crystal; space group; functional; remark; result
LaTiTaO6; C2, No. 5; DFT (r2SCAN); signs depend on the cell's orientation; "piezoelectric stress coefficient e14 0.10 C/m2; piezoelectric stress coefficient e16 -0.02 C/m2; piezoelectric stress coefficient e21 -0.04 C/m2; piezoelectric stress coefficient e22 0.15 C/m2; piezoelectric stress coefficient e23 -0.13 C/m2; piezoelectric stress coefficient e25 0.07 C/m2"
ordered Mg0.2Cd0.8S; I-4, No. 82; r2SCAN+rVV10 and r2SCAN; signs depend on the cell's orientation; "piezoelectric stress coefficient e14 0.28 C/m2; piezoelectric stress coefficient e15 0.20 C/m2; piezoelectric stress coefficient e31 0.20 C/m2; piezoelectric stress coefficient e36 0.27 C/m2"
BaZnOTe; P6_3mc, No. 186; r2SCAN+rVV10 and r2SCAN; signs depend on the cell's orientation; "piezoelectric stress coefficient e15 0.23 C/m2; piezoelectric stress coefficient e31 0.03 C/m2; piezoelectric stress coefficient e33 0.12 C/m2"
CaLaFeTiO6; Pc, No. 7; r2SCAN+U and HSE06; signs depend on the cell's orientation; "piezoelectric stress coefficient e31 -0.01 C/m2; piezoelectric stress coefficient e32 0.02 C/m2; piezoelectric stress coefficient e33 0.25 C/m2; piezoelectric stress coefficient e35 -0.05 C/m2"